Calculated properties

Calculations on Ac<sub>2</sub>NPo (space group #129) with DFT (r2SCAN) yield an E<sub>form</sub> of -1.43 eV atom⁻¹.
Calculations on Pd4Hg5Sb (space group Cmmm) with DFT (r2SCAN) yield an E<sub>form</sub> of -0.14 eV atom⁻¹.
Calculations on LiMgAl<sub>2</sub>SbTe<sub>3</sub> (space group #8) with r²SCAN+rVV10 yield an E<sub>form</sub> of -0.70 eV atom⁻¹.
With DFT (r2SCAN), we obtain for KCuZrTeSe<sub>2</sub> (space group #11) an E<sub>form</sub> of -1.22 eV atom⁻¹.
With DFT (r2SCAN), we obtain for W3NiGa2C (space group Fd-3m) an E<sub>form</sub> of -0.09 eV atom⁻¹.
Calculations on LiTm<sub>2</sub>PS<sub>2</sub> (space group #164) with DFT (r2SCAN) yield an E<sub>form</sub> of -2.04 eV atom⁻¹.
Calculations on Ti7In2B12 (space group P-6m2) with DFT (r2SCAN) yield an E<sub>form</sub> of -0.97 eV atom⁻¹.
With hybrid DFT (HSE06), we obtain for ordered In<sub>0.5</sub>Ga<sub>0.5</sub>Sb (space group #33) an E<sub>form</sub> of -0.22 eV atom⁻¹.
Calculations on BiAsTe3 (space group C2/m) with r²SCAN+U+rVV10 yield an E<sub>form</sub> of -0.11 eV atom⁻¹.
Calculations on MnZn<sub>7</sub>In<sub>16</sub>Sn<sub>8</sub>Sb<sub>31</sub>I (space group #1) with r²SCAN+rVV10 yield an E<sub>form</sub> of -0.12 eV atom⁻¹.
With DFT (r2SCAN), we obtain for Al<sub>8</sub>C<sub>3</sub>N<sub>4</sub> (space group #160) an E<sub>form</sub> of -0.92 eV atom⁻¹.
Calculations on HoNiSi<sub>2</sub> (space group #63) with DFT (r2SCAN) yield an E<sub>form</sub> of -0.87 eV atom⁻¹.
Calculations on CuZr<sub>4</sub>Sn<sub>3</sub>Te<sub>4</sub> (space group #111) with DFT-PBEsol yield an E<sub>form</sub> of -0.70 eV atom⁻¹.
With DFT (r2SCAN), we obtain for CrGe2 (space group P6222) (no spin) an E<sub>form</sub> of 0.25 eV atom⁻¹.
With DFT (r2SCAN), we obtain for MoZn4In8Sn3P16 (space group P-4m2) an E<sub>form</sub> of -0.28 eV atom⁻¹.
Calculations on ordered Ge<sub>0.75</sub>Si<sub>0.25</sub>O<sub>2</sub> (space group #14) with HSEsol yield an E<sub>form</sub> of -2.08 eV atom⁻¹.
With DFT (r2SCAN), we obtain for Mo<sub>8</sub>NiP<sub>3</sub> (space group #1) an E<sub>form</sub> of -0.35 eV atom⁻¹.
Calculations on GdSiS3 (space group R-3) with DFT (r2SCAN) yield an E<sub>form</sub> of -1.45 eV atom⁻¹.
With DFT (r2SCAN), we obtain for ScCoC2 (space group Amm2) an E<sub>form</sub> of -0.35 eV atom⁻¹.
With optB88-vdW, we obtain for Ta<sub>4</sub>S (space group #129) an E<sub>form</sub> of -0.38 eV atom⁻¹.
Calculations on Y<sub>5</sub>Ni<sub>10</sub>Cu<sub>2</sub> (space group #44) with DFT (r2SCAN) yield an E<sub>form</sub> of -0.29 eV atom⁻¹.
With DFT (r2SCAN), we obtain for Sc<sub>6</sub>Sn<sub>2</sub>B (space group #225) an E<sub>form</sub> of -0.59 eV atom⁻¹.
With hybrid DFT (HSE06), we obtain for DyCuO<sub>2</sub> (space group #166) an E<sub>form</sub> of -2.52 eV atom⁻¹.
With r²SCAN+U, we obtain for alpha-copper(II) orthovanadate an E<sub>form</sub> of -1.64 eV atom⁻¹.